Relaxed structures from a DFT study of S on N's site at the threading edge (a-type) dislocation in AlN (P63mc)

They can include metastable forms and reference structures, such as a clean host or a free molecule. Learned potentials proposed many of the starting structures, and made any amorphous part.

The defect in the dipole's cell (Al340N339S, charge -1), relaxed in r2SCAN:
680
Lattice="26.4386 0 -0.0002 1.6211 26.9622 -0.0001 0 0 9.9566" pbc="T T T"
N 8.991 9.052 1.823
N 22.193 16.224 1.815
N 25.117 16.36 1.835
N 23.58 18.932 1.78
N 20.856 19.073 1.831
N 26.414 19.273 1.837
N 22.177 0.147 1.911
N 18.887 0.198 1.903
N 25.503 0.267 1.901
N 2.382 0.433 1.9
N 15.576 0.368 1.903
N 5.696 0.604 1.901
N 12.261 0.57 1.902
N 8.978 0.671 1.902
N 20.561 2.814 1.9
N 23.8 2.826 1.9
N 0.642 2.939 1.899
N 17.312 2.9 1.9
N 3.957 3.107 1.9
N 14.014 3.075 1.902
N 7.315 3.309 1.903
N 10.661 3.298 1.904
N 19.006 5.512 1.895
N 22.184 5.474 1.893
N 25.372 5.517 1.894
N 2.163 5.644 1.899
N 15.801 5.632 1.9
N 12.518 5.849 1.908
N 5.461 5.86 1.907
N 8.989 6.243 1.935
N 20.661 8.183 1.882
N 23.724 8.179 1.881
N 17.619 8.277 1.884
N 26.779 8.268 1.882
N 3.344 8.452 1.879
N 14.632 8.457 1.882
N 6.219 8.741 1.857
N 11.761 8.739 1.859
N 19.216 10.95 1.872
N 22.196 10.879 1.868
N 25.183 10.931 1.868
N 1.697 11.101 1.872
N 16.277 11.129 1.878
N 4.6 11.355 1.87
N 13.378 11.367 1.873
N 7.494 11.607 1.858
N 10.487 11.61 1.859
N 20.721 13.607 1.855
N 23.677 13.588 1.85
N 26.611 13.748 1.86
N 17.806 13.802 1.871
N 3.075 14 1.87
N 14.901 14.031 1.876
N 5.999 14.22 1.869
N 11.979 14.231 1.872
N 8.99 14.297 1.869
N 19.314 16.455 1.859
N 1.561 16.648 1.861
N 16.419 16.706 1.874
N 4.494 16.862 1.872
N 13.481 16.886 1.877
N 7.483 16.97 1.875
N 10.493 16.977 1.877
N 18.01 19.368 1.868
N 2.912 19.497 1.872
N 15.05 19.541 1.879
N 5.931 19.624 1.879
N 12.033 19.644 1.882
N 8.983 19.673 1.882
N 20.068 21.911 1.902
N 27.465 22.048 1.894
N 16.855 22.132 1.895
N 4.231 22.22 1.889
N 7.397 22.315 1.89
N 10.549 22.333 1.89
N 13.697 22.27 1.891
N 22.118 24.456 1.916
N 25.531 24.546 1.908
N 18.742 24.627 1.904
N 2.441 24.729 1.901
N 15.438 24.832 1.899
N 5.727 24.891 1.896
N 8.969 24.976 1.896
N 12.192 24.956 1.897
S 23.81 21.658 2.053
Al 23.684 15.363 2.441
Al 22.231 17.982 2.398
Al 25.033 18.15 2.399
Al 18.919 2.002 2.479
Al 22.18 1.96 2.481
Al 25.464 2.062 2.479
Al 2.331 2.223 2.48
Al 15.63 2.164 2.48
Al 5.665 2.403 2.479
Al 12.305 2.372 2.479
Al 8.986 2.482 2.479
Al 20.586 4.614 2.48
Al 23.785 4.626 2.48
Al 0.575 4.73 2.48
Al 17.379 4.697 2.48
Al 3.849 4.892 2.483
Al 14.122 4.865 2.483
Al 7.213 5.098 2.502
Al 10.77 5.087 2.503
Al 19.11 7.31 2.481
Al 22.191 7.272 2.479
Al 25.279 7.314 2.48
Al 1.911 7.435 2.483
Al 16.057 7.426 2.484
Al 4.911 7.622 2.486
Al 13.068 7.615 2.487
Al 7.735 7.926 2.494
Al 10.244 7.922 2.494
Al 20.688 9.977 2.475
Al 23.704 9.973 2.473
Al 17.695 10.075 2.478
Al 26.708 10.064 2.475
Al 3.229 10.248 2.477
Al 14.749 10.258 2.479
Al 6.129 10.514 2.475
Al 11.851 10.515 2.476
Al 8.991 10.75 2.475
Al 19.219 12.738 2.47
Al 22.196 12.664 2.463
Al 25.182 12.718 2.464
Al 1.688 12.896 2.47
Al 16.291 12.929 2.475
Al 4.598 13.142 2.473
Al 13.383 13.157 2.477
Al 7.51 13.357 2.478
Al 10.47 13.36 2.479
Al 20.712 15.381 2.454
Al 26.619 15.535 2.455
Al 17.804 15.598 2.47
Al 3.081 15.793 2.468
Al 14.901 15.828 2.476
Al 6.012 15.994 2.476
Al 11.966 16.005 2.479
Al 8.989 16.066 2.479
Al 19.366 18.241 2.46
Al 1.495 18.435 2.457
Al 16.485 18.505 2.473
Al 4.451 18.646 2.473
Al 7.467 18.75 2.477
Al 13.517 18.672 2.477
Al 10.501 18.757 2.478
Al 21.445 20.714 2.491
Al 26.038 20.959 2.487
Al 18.374 21.132 2.466
Al 2.694 21.27 2.461
Al 15.235 21.321 2.474
Al 5.839 21.405 2.473
Al 12.106 21.427 2.476
Al 8.977 21.456 2.475
Al 20.361 23.687 2.475
Al 23.848 23.811 2.54
Al 27.264 23.829 2.471
Al 17.035 23.91 2.474
Al 4.124 24 2.474
Al 7.366 24.101 2.475
Al 10.575 24.121 2.476
Al 13.785 24.056 2.475
Al 22.129 26.28 2.476
Al 18.815 26.421 2.478
Al 25.497 26.359 2.468
Al 2.38 26.516 2.478
Al 15.5 26.623 2.477
Al 5.692 26.681 2.477
Al 8.969 26.773 2.476
Al 12.221 26.753 2.477
N 7.704 7.835 4.345
N 10.275 7.831 4.346
N 8.991 10.719 4.331
N 22.194 12.643 4.349
N 25.195 12.696 4.35
N 20.691 15.347 4.335
N 23.695 15.33 4.325
N 26.641 15.515 4.342
N 22.178 17.911 4.267
N 25.089 18.123 4.286
N 19.349 18.211 4.336
N 1.496 18.435 4.348
N 21.453 20.737 4.344
N 18.922 2.018 4.392
N 22.182 1.983 4.392
N 25.468 2.097 4.387
N 15.629 2.19 4.391
N 2.334 2.255 4.389
N 5.669 2.431 4.393
N 12.3 2.398 4.394
N 8.985 2.505 4.394
N 20.587 4.626 4.384
N 23.785 4.641 4.383
N 17.382 4.709 4.386
N 0.573 4.751 4.383
N 3.846 4.915 4.388
N 14.125 4.884 4.39
N 7.228 5.13 4.396
N 10.753 5.119 4.397
N 19.114 7.305 4.373
N 22.191 7.271 4.372
N 25.276 7.313 4.371
N 1.898 7.428 4.37
N 16.071 7.414 4.372
N 4.881 7.598 4.364
N 13.098 7.588 4.366
N 20.685 9.963 4.363
N 23.706 9.96 4.361
N 26.714 10.049 4.363
N 17.688 10.056 4.366
N 3.236 10.228 4.364
N 14.742 10.234 4.368
N 6.134 10.485 4.355
N 11.847 10.484 4.357
N 19.203 12.713 4.356
N 1.706 12.874 4.358
N 16.272 12.903 4.364
N 4.614 13.12 4.36
N 13.367 13.132 4.364
N 7.52 13.336 4.353
N 10.462 13.338 4.354
N 17.783 15.57 4.356
N 3.097 15.775 4.357
N 14.885 15.804 4.366
N 6.023 15.978 4.361
N 11.956 15.988 4.364
N 8.989 16.053 4.362
N 16.476 18.485 4.366
N 4.455 18.637 4.365
N 7.469 18.744 4.369
N 13.512 18.66 4.37
N 10.499 18.751 4.37
N 18.374 21.139 4.377
N 25.965 21.06 4.383
N 2.688 21.28 4.367
N 15.236 21.324 4.381
N 5.839 21.412 4.377
N 12.107 21.432 4.379
N 8.977 21.462 4.378
N 20.379 23.717 4.397
N 17.039 23.933 4.389
N 27.273 23.866 4.387
N 4.127 24.023 4.386
N 7.367 24.119 4.384
N 10.576 24.136 4.384
N 13.786 24.073 4.386
N 22.151 26.281 4.401
N 18.818 26.449 4.394
N 25.501 26.403 4.384
N 2.384 26.555 4.39
N 5.696 26.71 4.389
N 15.497 26.65 4.391
N 8.971 26.795 4.389
N 12.22 26.776 4.389
N 23.918 23.73 4.456
Al 5.447 5.87 4.943
Al 12.533 5.856 4.943
Al 8.989 6.3 4.863
Al 8.991 8.994 4.945
Al 22.196 16.213 4.944
Al 19.315 16.44 4.949
Al 25.111 16.362 4.94
Al 20.9 19.056 4.915
Al 20.109 21.883 4.929
Al 18.895 0.209 4.97
Al 22.184 0.174 4.969
Al 25.507 0.308 4.972
Al 15.579 0.39 4.967
Al 2.385 0.465 4.968
Al 5.698 0.626 4.966
Al 12.262 0.59 4.965
Al 8.979 0.688 4.964
Al 20.562 2.832 4.967
Al 17.315 2.917 4.966
Al 23.802 2.85 4.967
Al 0.643 2.969 4.966
Al 3.956 3.135 4.963
Al 14.016 3.097 4.963
Al 7.315 3.335 4.957
Al 10.662 3.322 4.957
Al 19.011 5.522 4.964
Al 22.184 5.486 4.964
Al 25.369 5.533 4.963
Al 15.813 5.64 4.96
Al 2.153 5.66 4.959
Al 20.663 8.183 4.964
Al 23.723 8.182 4.963
Al 17.624 8.271 4.966
Al 26.775 8.268 4.964
Al 3.336 8.442 4.966
Al 14.64 8.442 4.967
Al 6.222 8.708 4.958
Al 11.758 8.704 4.959
Al 19.212 10.94 4.964
Al 22.197 10.876 4.96
Al 25.187 10.926 4.96
Al 1.703 11.092 4.962
Al 16.27 11.113 4.965
Al 4.61 11.336 4.963
Al 13.367 11.344 4.965
Al 7.505 11.58 4.963
Al 10.476 11.581 4.963
Al 20.716 13.597 4.958
Al 23.682 13.583 4.951
Al 26.617 13.743 4.956
Al 17.797 13.786 4.96
Al 3.086 13.985 4.959
Al 14.889 14.01 4.964
Al 6.01 14.202 4.964
Al 11.967 14.211 4.966
Al 8.989 14.281 4.965
Al 1.56 16.639 4.954
Al 16.416 16.686 4.963
Al 4.498 16.847 4.964
Al 13.475 16.869 4.968
Al 7.484 16.959 4.967
Al 10.49 16.965 4.968
Al 23.559 18.808 4.967
Al 18.038 19.346 4.963
Al 26.368 19.259 4.962
Al 2.896 19.485 4.965
Al 15.062 19.527 4.969
Al 5.925 19.617 4.968
Al 12.036 19.637 4.97
Al 8.982 19.668 4.969
Al 24.392 21.975 5.044
Al 16.873 22.13 4.96
Al 27.496 22.074 4.969
Al 4.226 22.226 4.967
Al 7.395 22.321 4.968
Al 10.552 22.337 4.968
Al 13.705 22.273 4.967
Al 22.125 24.445 4.992
Al 18.755 24.639 4.969
Al 25.584 24.626 5.002
Al 2.449 24.763 4.971
Al 15.445 24.846 4.967
Al 5.728 24.911 4.968
Al 8.97 24.99 4.967
Al 12.196 24.969 4.967
N 23.581 19.002 6.721
N 6.219 8.742 6.835
N 11.762 8.738 6.837
N 8.991 9.052 6.801
N 22.197 10.883 6.847
N 25.182 10.935 6.847
N 4.599 11.357 6.848
N 7.494 11.608 6.836
N 10.486 11.609 6.837
N 20.724 13.615 6.836
N 23.677 13.599 6.828
N 17.805 13.799 6.848
N 26.606 13.761 6.839
N 3.073 14.004 6.848
N 5.998 14.22 6.847
N 8.989 14.297 6.848
N 22.199 16.252 6.806
N 19.31 16.447 6.831
N 25.107 16.397 6.811
N 1.558 16.659 6.84
N 4.493 16.862 6.85
N 20.836 19.035 6.778
N 26.414 19.301 6.819
N 2.916 19.501 6.849
N 20.025 21.915 6.832
N 27.536 22.074 6.847
N 22.184 0.145 6.886
N 18.902 0.179 6.888
N 25.509 0.283 6.884
N 2.387 0.44 6.878
N 15.579 0.366 6.881
N 5.697 0.605 6.879
N 12.261 0.571 6.88
N 8.979 0.671 6.88
N 20.562 2.813 6.878
N 23.8 2.828 6.879
N 0.644 2.945 6.878
N 17.317 2.894 6.88
N 3.959 3.11 6.878
N 14.015 3.074 6.88
N 7.316 3.31 6.881
N 10.662 3.298 6.882
N 19.007 5.512 6.873
N 22.183 5.475 6.872
N 25.372 5.519 6.873
N 2.164 5.647 6.877
N 15.802 5.63 6.879
N 12.519 5.849 6.886
N 5.462 5.861 6.886
N 8.989 6.243 6.913
N 20.661 8.184 6.861
N 23.724 8.181 6.86
N 17.62 8.278 6.863
N 26.778 8.271 6.86
N 3.343 8.454 6.858
N 14.632 8.456 6.86
N 19.217 10.952 6.852
N 1.695 11.106 6.851
N 16.277 11.128 6.855
N 13.378 11.366 6.852
N 14.901 14.031 6.854
N 11.979 14.23 6.85
N 16.418 16.704 6.853
N 13.48 16.885 6.855
N 7.482 16.97 6.853
N 10.492 16.976 6.855
N 18.007 19.366 6.852
N 15.047 19.541 6.857
N 5.933 19.623 6.857
N 12.032 19.644 6.86
N 8.983 19.672 6.86
N 24.421 21.94 6.86
N 16.841 22.135 6.861
N 4.243 22.221 6.864
N 7.4 22.315 6.866
N 10.549 22.333 6.867
N 13.693 22.271 6.867
N 22.139 24.393 6.902
N 18.743 24.622 6.883
N 25.599 24.602 6.897
N 2.46 24.744 6.877
N 15.436 24.832 6.876
N 5.732 24.894 6.874
N 8.97 24.977 6.874
N 12.192 24.957 6.875
Al 19.221 12.742 7.45
Al 22.198 12.669 7.443
Al 25.18 12.724 7.444
Al 1.684 12.903 7.448
Al 20.717 15.393 7.44
Al 23.688 15.377 7.427
Al 17.802 15.592 7.448
Al 26.609 15.555 7.44
Al 3.076 15.797 7.448
Al 22.24 18.022 7.409
Al 19.351 18.221 7.447
Al 25.036 18.202 7.418
Al 1.49 18.452 7.445
Al 18.333 21.139 7.449
Al 26.014 21.06 7.39
Al 2.706 21.276 7.45
Al 15.226 21.323 7.45
Al 23.952 23.634 7.426
Al 18.927 1.99 7.458
Al 22.179 1.956 7.458
Al 25.466 2.069 7.461
Al 2.333 2.226 7.459
Al 15.632 2.162 7.458
Al 5.665 2.404 7.458
Al 12.305 2.372 7.458
Al 8.986 2.482 7.457
Al 20.586 4.612 7.458
Al 23.784 4.627 7.458
Al 0.575 4.733 7.46
Al 17.381 4.694 7.459
Al 3.85 4.894 7.462
Al 14.122 4.864 7.462
Al 7.213 5.098 7.481
Al 10.77 5.087 7.481
Al 19.11 7.31 7.459
Al 22.191 7.273 7.457
Al 25.279 7.316 7.458
Al 1.911 7.437 7.462
Al 16.058 7.425 7.463
Al 4.911 7.623 7.464
Al 13.068 7.615 7.465
Al 7.734 7.927 7.472
Al 10.244 7.922 7.472
Al 20.689 9.979 7.453
Al 23.704 9.975 7.452
Al 17.696 10.076 7.457
Al 26.707 10.067 7.454
Al 3.227 10.251 7.455
Al 14.749 10.257 7.457
Al 6.128 10.515 7.454
Al 11.851 10.515 7.455
Al 8.99 10.75 7.453
Al 16.291 12.928 7.453
Al 4.595 13.144 7.452
Al 13.383 13.156 7.455
Al 7.51 13.357 7.457
Al 10.47 13.36 7.458
Al 14.9 15.827 7.454
Al 6.011 15.994 7.455
Al 11.966 16.005 7.458
Al 8.989 16.066 7.458
Al 16.478 18.503 7.454
Al 4.451 18.646 7.452
Al 7.468 18.749 7.455
Al 13.515 18.671 7.456
Al 10.501 18.757 7.456
Al 21.221 20.663 7.505
Al 5.844 21.405 7.451
Al 12.104 21.428 7.453
Al 8.978 21.456 7.453
Al 20.358 23.671 7.457
Al 27.291 23.836 7.456
Al 17.031 23.91 7.451
Al 4.131 24.002 7.452
Al 7.368 24.102 7.453
Al 10.575 24.121 7.454
Al 13.784 24.057 7.453
Al 22.158 26.235 7.461
Al 18.82 26.415 7.456
Al 25.502 26.367 7.475
Al 2.384 26.525 7.458
Al 15.5 26.623 7.455
Al 5.694 26.683 7.455
Al 8.97 26.773 7.455
Al 12.221 26.754 7.454
N 25.275 7.312 9.35
N 1.897 7.427 9.348
N 4.88 7.597 9.342
N 13.099 7.588 9.345
N 7.704 7.835 9.323
N 10.275 7.831 9.324
N 20.686 9.964 9.341
N 23.706 9.961 9.34
N 26.713 10.049 9.341
N 17.69 10.058 9.345
N 3.235 10.227 9.342
N 14.743 10.234 9.346
N 6.134 10.485 9.333
N 11.847 10.484 9.335
N 8.991 10.719 9.309
N 22.196 12.647 9.327
N 19.209 12.72 9.335
N 25.192 12.698 9.328
N 1.705 12.874 9.335
N 16.273 12.902 9.343
N 4.614 13.119 9.338
N 13.367 13.132 9.342
N 7.519 13.336 9.331
N 10.462 13.338 9.332
N 23.696 15.34 9.303
N 20.708 15.37 9.316
N 26.636 15.515 9.321
N 17.785 15.567 9.336
N 3.096 15.774 9.336
N 14.885 15.803 9.344
N 6.023 15.977 9.339
N 11.956 15.988 9.342
N 8.99 16.052 9.34
N 22.23 17.991 9.262
N 25.096 18.121 9.277
N 19.342 18.201 9.323
N 1.511 18.433 9.331
N 16.47 18.483 9.344
N 4.462 18.636 9.344
N 7.472 18.744 9.347
N 13.509 18.659 9.349
N 10.499 18.75 9.349
N 21.222 20.737 9.286
N 26.089 21.072 9.293
N 23.895 23.573 9.341
N 18.926 2.011 9.369
N 22.182 1.972 9.371
N 25.461 2.082 9.37
N 15.628 2.191 9.369
N 2.333 2.254 9.368
N 5.669 2.432 9.372
N 12.299 2.4 9.372
N 8.985 2.506 9.372
N 20.588 4.622 9.363
N 23.785 4.637 9.362
N 0.57 4.746 9.363
N 17.384 4.707 9.364
N 3.845 4.914 9.367
N 14.126 4.884 9.368
N 7.228 5.13 9.375
N 10.753 5.119 9.375
N 19.115 7.305 9.351
N 22.191 7.27 9.35
N 16.072 7.414 9.351
N 18.305 21.153 9.36
N 2.717 21.286 9.362
N 15.216 21.327 9.358
N 5.848 21.413 9.356
N 12.101 21.432 9.357
N 8.978 21.462 9.356
N 20.353 23.712 9.379
N 17.027 23.938 9.368
N 27.284 23.863 9.376
N 4.131 24.026 9.365
N 7.369 24.12 9.363
N 10.575 24.137 9.363
N 13.782 24.075 9.364
N 22.159 26.252 9.379
N 25.483 26.354 9.389
N 18.814 26.452 9.371
N 2.384 26.553 9.37
N 5.697 26.711 9.368
N 15.494 26.654 9.369
N 8.971 26.796 9.367
N 12.219 26.777 9.368
Al 24.186 21.566 9.455
Al 8.989 6.3 9.841
Al 18.9 0.197 9.94
Al 22.18 0.158 9.947
Al 25.496 0.281 9.946
Al 15.578 0.391 9.945
Al 2.383 0.463 9.946
Al 5.697 0.627 9.944
Al 12.261 0.592 9.944
Al 8.979 0.689 9.943
Al 20.563 2.827 9.945
Al 23.8 2.844 9.945
Al 17.317 2.914 9.942
Al 0.639 2.962 9.944
Al 3.955 3.134 9.942
Al 14.016 3.097 9.941
Al 7.315 3.335 9.935
Al 10.662 3.322 9.935
Al 19.012 5.521 9.942
Al 22.185 5.485 9.942
Al 25.368 5.531 9.941
Al 15.814 5.639 9.938
Al 2.151 5.658 9.937
Al 5.446 5.87 9.921
Al 12.533 5.856 9.921
Al 20.663 8.184 9.942
Al 23.723 8.182 9.941
Al 17.625 8.272 9.944
Al 26.774 8.268 9.942
Al 3.335 8.441 9.944
Al 14.64 8.442 9.945
Al 6.221 8.708 9.936
Al 11.758 8.704 9.937
Al 8.991 8.994 9.923
Al 19.214 10.945 9.941
Al 22.197 10.879 9.938
Al 25.186 10.928 9.938
Al 1.702 11.092 9.94
Al 16.27 11.112 9.944
Al 4.609 11.336 9.941
Al 13.368 11.344 9.943
Al 7.504 11.58 9.941
Al 10.476 11.581 9.942
Al 20.724 13.614 9.933
Al 23.681 13.594 9.929
Al 26.615 13.746 9.932
Al 17.798 13.785 9.94
Al 3.085 13.985 9.937
Al 14.89 14.01 9.943
Al 6.01 14.201 9.942
Al 11.967 14.21 9.945
Al 8.989 14.281 9.943
Al 22.219 16.275 9.908
Al 19.316 16.437 9.934
Al 25.103 16.39 9.915
Al 1.555 16.641 9.928
Al 16.417 16.685 9.94
Al 4.497 16.847 9.941
Al 13.476 16.868 9.946
Al 7.484 16.959 9.945
Al 10.49 16.965 9.946
Al 20.891 19.057 9.917
Al 23.602 19.109 9.904
Al 18.03 19.35 9.937
Al 26.37 19.287 9.896
Al 2.902 19.488 9.94
Al 15.057 19.528 9.948
Al 5.928 19.618 9.946
Al 12.035 19.637 9.948
Al 8.983 19.668 9.947
Al 20.02 21.899 9.947
Al 27.499 22.067 9.933
Al 4.238 22.23 9.946
Al 7.399 22.322 9.947
Al 10.55 22.338 9.947
Al 13.695 22.275 9.948
Al 22.151 24.387 9.928
Al 25.521 24.512 9.934
Al 18.746 24.646 9.945
Al 2.445 24.759 9.947
Al 5.729 24.912 9.946
Al 15.439 24.851 9.946
Al 8.97 24.992 9.945
Al 12.194 24.971 9.945
Al 16.838 22.139 9.951
